Computed values

intermetallic CaPdCu(101) surface (#74); RPA, on RPBE's structures; RPA adsorption energy of CO -0.92 eV
scandium magnesium oxide Sc2MgO (#194), (10-13) face; r2SCAN+rVV10; work function φ 3.5 eV
ScB3O6 (Ibam); the study of doping limits (r2SCAN, against HSE06's band edges); p-type doping limit relative to the valence band maximum 1.22 eV; E_C − E_F at the n-type doping limit 0.96 eV
ScHI2 (#194); hybrid DFT (HSE06); theoretical band gap 2.8 eV